{"formula": "SrAl", "case": "(11-20) film, about 9 Å thick, with Ga for the outermost Al", "xc": "r2SCAN meta-GGA", "WF [eV]": 3.1}
{"formula": "Sr3Al2Sn2(100) surface", "sg": "Immm, No. 71", "case": "film 4.5 angstroms in thickness", "xc": "rev-vdW-DF2", "WF [eV]": 2.9}
{"formula": "ScNbGe", "case": "(001) thin film, about 7 Å thick, orientation given in the ordered crystal's axes, with antimony in place of the outermost scandium", "xc": "r2SCAN meta-GGA", "WF [eV]": 3.9}
{"formula": "PtCu2(11-20) surface", "sg": "P-3m1, No. 164", "case": "film 4.0 angstroms in thickness", "xc": "HSE06 hybrid DFT", "WF [eV]": 4.7}